Simulation summary

crystal  system  functional  remark  activation barrier relative to the adsorbed state [eV]
clean (110) surface of tungsten  reaction Hf(OtBu)4 → C16H35HfO4* + H* (by C-H scission; Hf(OtBu)4 = tetrakis(tert-butoxo)hafnium) at a full inhibitor layer of 3-hexyne (bound by hexyne → C6H9* + ½ H2; 3.4 per nm²), less one molecule per cell,, 1.48 nm² supercell  optB88-vdW//r²SCAN+rVV10  not checked against measurements; an unconfirmed saddle; its electronic state is in doubt  1.35